Calculated properties

Within SevenNet-l3i5 (machine-learned potential), tetragonal BeMnO₄Zn₂ in I-42m, tetragonal is found to have a lowest optical-branch frequency at the BZ center (negative for an imaginary mode) of 144.4 cm-1.
Within r²SCAN, KGeTaO5 in C2/c is found to have a lowest optical-branch frequency at the BZ center (negative for an imaginary mode) of 78.07 cm-1, a mean high-frequency relative permittivity of 3.759 and a long-wavelength index of refraction (isotropic average) of 1.939.
tetragonal AgBiO₄Zn in I-4, tetragonal was studied in MACE-MPA-0 (machine-learned potential) (remark: doubtful: it relaxed to a cell whose proportions differ from the given one's by over 8%), where its lowest optical-branch frequency at the BZ center (negative for an imaginary mode) equals 52.81 cm-1.
hexagonal Al₃CoGe₂Sc₃ in P-62m, hexagonal (+1.5% biaxial strain in the (10-10) plane) was studied in r²SCAN, where its lowest optical-branch frequency at the BZ center (negative for an imaginary mode) equals 168.5 cm-1.
Within optB88-vdW, rhombohedral LaNaTe₂ in R-3m, rhombohedral is found to have a lowest optical-branch frequency at the BZ center (negative for an imaginary mode) of 91.57 cm-1.
orthorhombic BGa₃NP₃ in Amm2, orthorhombic was studied in r²SCAN, where its lowest optical-branch frequency at the BZ center (negative for an imaginary mode) equals 103.3 cm-1.
Within r²SCAN, orthorhombic InIr₂Y₂ in Immm, orthorhombic (+3% biaxial strain in the (100) plane) is found to have a lowest optical-branch frequency at the BZ center (negative for an imaginary mode) of 79.14 cm-1.
Within PBEsol, tetragonal SiSrZn in I4₁md, tetragonal is found to have a lowest optical-branch frequency at the BZ center (negative for an imaginary mode) of 100.8 cm-1, a phonon-limited basal-plane resistivity at room temperature of 52.16 μΩ·cm, a phonon-induced electrical resistivity in the c direction at room temperature of 164.2 μΩ·cm, an electron-phonon coupling constant λ of 0.398 and an electron MFP at room temperature of 3.709 nm.
hexagonal Ag₂AlSiZn₄ in P-6m2, hexagonal was studied in SevenNet-l3i5 (machine-learned potential), where its lowest optical-branch frequency at the BZ center (negative for an imaginary mode) equals -136.8 cm-1.
monoclinic BaCaNi in P2₁/m, monoclinic (-2% uniaxial strain along [100]) was studied in GAM, where its lowest optical-branch frequency at the BZ center (negative for an imaginary mode) equals 54.36 cm-1.
tetragonal BeCd₄SeTe₄ in I-4m2, tetragonal was studied in HSE06, where its lowest optical-branch frequency at the BZ center (negative for an imaginary mode) equals 30.65 cm-1.
Within PBEsol, YBiO3 in R-3 (at 2 GPa) is found to have a lowest optical-branch frequency at the BZ center (negative for an imaginary mode) of 107.2 cm-1, a mean high-frequency relative permittivity of 5.541, a long-wavelength index of refraction (isotropic average) of 2.354 and a linear birefringence (e-ray index minus o-ray index) of -0.073.
Within PBEsol, hexagonal GaGeK in P6₃/mmc, hexagonal is found to have a lowest optical-branch frequency at the BZ center (negative for an imaginary mode) of 40.64 cm-1.
Within HSE06, MgCd4O5 in I-4 (-0.75% uniaxial strain along [001]) is found to have a lowest optical-branch frequency at the BZ center (negative for an imaginary mode) of 87.27 cm-1.
orthorhombic Al₂GaN₄Sc in Pmm2, orthorhombic was studied in r²SCAN, where its lowest optical-branch frequency at the BZ center (negative for an imaginary mode) equals 156.6 cm-1, its mean high-frequency relative permittivity equals 5.175 and its long-wavelength index of refraction (isotropic average) equals 2.275.
Within r²SCAN, Cu2Al3 in P-3m1 (-1% uniaxial strain along [11-20]) is found to have a lowest optical-branch frequency at the BZ center (negative for an imaginary mode) of 129.5 cm-1.